First-principles data

Within hybrid DFT (HSE06), pyrochlore Pt2In2O7 is found to have an average volume per atom of 11.2 A^3/atom. La8Sc7AlO24 (space group P-1, triclinic) was studied in hybrid DFT (HSE06), where its average volume per atom equals 13.0 A^3/atom.